reidite (zirconium(IV) silicate) in I4$_1$/a, #88, +1.5% biaxial strain in the (110) plane, other dimensions held / HSE06 (remark: doubtful) / CBM effective mass: 3.74 m₀
Zn$_3$AsCl$_3$ in Pm, #6 / revTPSS / CBM effective mass: 0.24 m₀